Simulation summary

DFT-HSE06 run on YGaSiGe (P4/mmm, No. 123), 2/2 superlattice finished: formation enthalpy = -0.39 eV/atom
HSE03 run on MgZr2 (R-3m, No. 166) finished: electronic density of states near the Fermi level (within about 0.4 eV) = 0.571 states/eV per atom
PET-MAD-S 1.6 (machine-learned potential) run on Zr2Nb2AlGa (P4mm, No. 99), 1/1 superlattice finished: average volume per atom = 19.5 Å3/atom
DFT-r2SCAN run on Hf2CoNi (P21/m, No. 11) finished: mean nearest-neighbour (NN) distance of nickel for a coordination number of 9 = 2.651 angstrom
DFT-r2SCAN run on SbRh3 (Pm-3m, No. 221) finished: ρ = 11.81 g/cm3, average nearest-neighbor distance = 2.776 angstrom, length of lattice vector a = 3.926 angstrom, mean nearest-neighbour (NN) distance of antimony for a coordination number of 12 = 2.776 angstrom
DFT (LDA) run on MgAsP (I212121, No. 24), 1/1 superlattice finished: average volume per atom = 21.9 Å3/atom
PET-OMAD-S (machine-learned potential) run on HfPd2Cu (P4/mmm, No. 123) finished: formation enthalpy = -0.56 eV/atom
DFT-r2SCAN run on Ta3Ru (Cmcm) finished: electronic density of states near the Fermi level (within about 0.4 eV) = 0.545 states/eV per atom
CAM-B3LYP run on Zn2Cd2SeTe3 (R3m, No. 160), 4/4 superlattice finished: calculated band gap Eg = 3.70 eV
PET-MAD-S 1.6 (machine-learned potential) run on Ca6Mg2CN (P4/mmm, No. 123), 1/1 superlattice finished: bulk modulus = 36 GPa
LAK run on CaTlSCl, sheet, two layers, parallel, Tl over Ca (remark: doubtful) finished: valence band maximum below the vacuum level = 7.30 eV
MS-PBEl run on CdHgC2N4 (R-3m, No. 166), 2/2 superlattice finished: calculated band gap Eg = 1.34 eV